DFT results

DFT-r2SCAN run on Ba3AgSn3 (C2/m), 119Sn Mössbauer spectrum finished: ⟨δ⟩ relative to CaSnO3 or SnO2 = 2.02 mm/s
DFT-r2SCAN run on Y3Fe2Sn4 (P-1, triclinic), Sn-119 Mossbauer data finished: ⟨δ⟩ relative to CaSnO3 or SnO2 = 1.85 mm/s
DFT-r2SCAN run on ZnSnO2 (C2/m, monoclinic), Sn-119 Mossbauer data finished: ⟨δ⟩ relative to CaSnO3 or SnO2 = 2.77 mm/s
DFT-r2SCAN run on Ca4InSn3 (Pmm2, orthorhombic), Sn-119 Mossbauer data finished: ⟨δ⟩ relative to CaSnO3 or SnO2 = 1.95 mm/s
DFT-r2SCAN run on Sr3In3Sn8 (Immm, orthorhombic), Sn-119 Mossbauer data finished: ⟨δ⟩ relative to CaSnO3 or SnO2 = 2.54 mm/s
r²SCAN+rVV10 run on C6H5O7PSSn2 (P-1, triclinic), Sn-119 Mossbauer data finished: ⟨δ⟩ relative to CaSnO3 or SnO2 = 3.44 mm/s
DFT-r2SCAN run on BaMg3Sn2 (C2/m, monoclinic), Sn-119 Mossbauer data finished: ⟨δ⟩ relative to CaSnO3 or SnO2 = 1.95 mm/s
DFT-r2SCAN run on PdPtAu2Sn6 (P21/c, monoclinic), Sn-119 Mossbauer data finished: ⟨δ⟩ relative to CaSnO3 or SnO2 = 2.31 mm/s
r²SCAN+rVV10 run on Sn6PSe3S2 (C2/m, monoclinic), Sn-119 Mossbauer data finished: ⟨δ⟩ relative to CaSnO3 or SnO2 = 3.46 mm/s
r²SCAN+rVV10 run on MgSn2Se4 (C2), 119Sn Mössbauer spectrum finished: ⟨δ⟩ relative to CaSnO3 or SnO2 = 2.66 mm/s
r²SCAN+rVV10 run on La8Sn3Bi3 (C2), 119Sn Mössbauer spectrum finished: ⟨δ⟩ relative to CaSnO3 or SnO2 = 1.90 mm/s
DFT-r2SCAN run on NiIr2Sn4 (R-3m, rhombohedral), Sn-119 Mossbauer data finished: ⟨δ⟩ relative to CaSnO3 or SnO2 = 1.74 mm/s
DFT-r2SCAN run on Sc2NiSn2 (C2/m, monoclinic), Sn-119 Mossbauer data finished: ⟨δ⟩ relative to CaSnO3 or SnO2 = 1.74 mm/s
DFT-r2SCAN run on Sr5Sn3F (I4/mcm, tetragonal), Sn-119 Mossbauer data finished: ⟨δ⟩ relative to CaSnO3 or SnO2 = 1.91 mm/s
r²SCAN+rVV10 run on Ba3Sn4P6 (P21/m, monoclinic), Sn-119 Mossbauer data finished: ⟨δ⟩ relative to CaSnO3 or SnO2 = 1.69 mm/s
DFT-r2SCAN run on Rh6Sn5B2 (P-62m, hexagonal), Sn-119 Mossbauer data finished: ⟨δ⟩ relative to CaSnO3 or SnO2 = 1.79 mm/s
DFT-r2SCAN run on CaNb6Sn6 (P6/mmm, hexagonal), Sn-119 Mossbauer data finished: ⟨δ⟩ relative to CaSnO3 or SnO2 = 1.83 mm/s
DFT-r2SCAN run on Ba3In2Sn3 (Cmcm), 119Sn Mössbauer spectrum finished: ⟨δ⟩ relative to CaSnO3 or SnO2 = 2.15 mm/s
DFT-r2SCAN run on LaAuSn2 (Immm), 119Sn Mössbauer spectrum finished: ⟨δ⟩ relative to CaSnO3 or SnO2 = 2.04 mm/s
DFT-r2SCAN run on Ba3Pt2Sn4 (C2/m, monoclinic), Sn-119 Mossbauer data finished: ⟨δ⟩ relative to CaSnO3 or SnO2 = 2.02 mm/s
DFT-r2SCAN run on In12Sn3Bi (P4/mmm, tetragonal), Sn-119 Mossbauer data finished: ⟨δ⟩ relative to CaSnO3 or SnO2 = 2.78 mm/s
DFT-r2SCAN run on ordered In0.8Ga0.2Sn (Cmmm, orthorhombic), Sn-119 Mossbauer data finished: ⟨δ⟩ relative to CaSnO3 or SnO2 = 2.87 mm/s
DFT-r2SCAN run on ordered Cs0.5K1.5CdSn (Pm, monoclinic), Sn-119 Mossbauer data finished: ⟨δ⟩ relative to CaSnO3 or SnO2 = 2.08 mm/s
DFT-r2SCAN run on La2Pt4Sn3Bi (P-4m2), 119Sn Mössbauer spectrum finished: ⟨δ⟩ relative to CaSnO3 or SnO2 = 1.66 mm/s
DFT-r2SCAN run on α-SnF2 (C2/c, monoclinic), Sn-119 Mossbauer data finished: ⟨δ⟩ relative to CaSnO3 or SnO2 = 3.52 mm/s
DFT-r2SCAN run on ScSn3 (Cmcm, orthorhombic), Sn-119 Mossbauer data finished: ⟨δ⟩ relative to CaSnO3 or SnO2 = 2.20 mm/s
DFT-r2SCAN run on Ba3Sn8Bi (P3m1, trigonal), Sn-119 Mossbauer data finished: ⟨δ⟩ relative to CaSnO3 or SnO2 = 2.51 mm/s
DFT-r2SCAN run on ScZr4Ni5Sn5 (R3m, rhombohedral), Sn-119 Mossbauer data finished: ⟨δ⟩ relative to CaSnO3 or SnO2 = 1.54 mm/s
r²SCAN+rVV10 run on Sn2Se3 (Cc, monoclinic), Sn-119 Mossbauer data finished: ⟨δ⟩ relative to CaSnO3 or SnO2 = 2.54 mm/s
DFT-r2SCAN run on RhPd2Sn4 (C2/m, monoclinic), Sn-119 Mossbauer data finished: ⟨δ⟩ relative to CaSnO3 or SnO2 = 2.09 mm/s
DFT-r2SCAN run on Ca6Fe2Sn7 (C2/m, monoclinic), Sn-119 Mossbauer data finished: ⟨δ⟩ relative to CaSnO3 or SnO2 = 1.96 mm/s
DFT-r2SCAN run on ScIr4Sn6 (I-42m, tetragonal), Sn-119 Mossbauer data finished: ⟨δ⟩ relative to CaSnO3 or SnO2 = 1.70 mm/s